DFT results

- reaction Ir(acac)(CO)2(g) → Ir(s) + 3/2 C2H4(g) + 4 CO(g) + 1/2 H2(g), acac: acetylacetonate: rev-vdW-DF2 (remark: this method missed its lab check, putting depositions too far uphill) reaction energy from total electronic energies 4.80 eV, Gibbs free energy change at 200 °C for gaseous reactants and products each at 1 bar 0.73 eV, Gibbs free energy change at 300 °C for gaseous reactants and products each at 1 bar -0.02 eV, Gibbs free energy change at 400 °C for gaseous reactants and products each at 1 bar -0.76 eV
- the reaction Rh(CH2CHCH2)3(g) + 3/2 CH3OH(g) → Rh(s) + 3/2 HCHO(g) + 9/2 C2H2(g) + 9/2 H2(g): RPBE//rev-vdW-DF2 (remark: this method missed its lab check, putting depositions too far uphill) reaction energy from total electronic energies 10.54 eV, Gibbs free energy change at 200 °C for gaseous reactants and products each at 1 bar 3.70 eV, Gibbs free energy change at 300 °C for gaseous reactants and products each at 1 bar 2.56 eV, Gibbs free energy change at 400 °C for gaseous reactants and products each at 1 bar 1.40 eV